First-principles data

| Compound | Space group | System | Functional | Remark | Result | measured |
|---|---|---|---|---|---|---|
| Cs1 Pb2 Rb1 S1 Te2 | Cm | - | r²SCAN | without LO-TO splitting | maximum zone-center phonon frequency (no LO-TO splitting) 228 cm^-1 | - |
| methane (CH4) | I-43m | P = 0.5 GPa | HSE06+D3 | - | calculated lowest direct band-gap energy E_dir 9.592 eV | - |
| MgNb2O5 | Cmcm | - | r²SCAN | - | lowest optical phonon frequency at Γ (imaginary shown as negative) -207.9 cm^-1 | - |
| I2 K2 Na1 O1 Rb1 | I4mm | - | N12 | - | average electronic part of the relative permittivity 3.011; long-wavelength index of refraction (isotropic average) 1.735 | - |
| Nb1 V1 W1 | P-3m1 | +5.4% shear, axes [0001] and [1-100] | r²SCAN | - | lowest optical phonon frequency at Γ (imaginary shown as negative) 130.6 cm^-1 | - |
| Mo1 Nb6 Sn1 | Pm-3 | - | HSE06 | - | calculated E_gap 0.00 eV | - |
| zinc-blende SiGe | F-43m | +2.25% uniaxial strain along [110] | WC | - | calculated E_gap 0.25 eV | Si0.5Ge0.5 (alloy, amorphous): optical gap 1.45 eV (film, hydrogenated a-Si,Ge:H, about 50 at.% Ge, glow discharge, Tauc plot) |
| Cr2 Nb1 W1 | Fm-3m | cell parameters taken from VWCr2 | r²SCAN | - | magnetic moment per atom 0.01 μ_B/atom | - |
| Hf2 Mo1 | Cmcm | - | r²SCAN | - | density of electronic states g(E) within roughly 0.2 eV on either side of the Fermi level 1.044 states/eV per atom | - |
| Hg5 Se8 Sn3 | R-3m | - | PBEsol | - | ΔEf -0.26 eV per atom | - |
| SiSe2 | Ibam | - | HSE06+D3 | - | calculated E_gap 2.94 eV | SiSe2 (phase not stated): band gap 2.4 eV |
| Cs3 H4 K1 Pt2 | P-4m2 | cell parameters taken from KRb3Pt2H4 | r²SCAN | - | lowest optical phonon frequency at Γ (imaginary shown as negative) 25.55 cm^-1; average electronic part of the relative permittivity 3.572; long-wavelength index of refraction (isotropic average) 1.890; signed birefringence (nε − nω) -0.012 | - |